1. Al₃PAsSb (P3m1), neutral Sb vacancy (VSb), 24-atom cell: PBEsol+D3 computed E_gap (HOMO-LUMO) 0.000 eV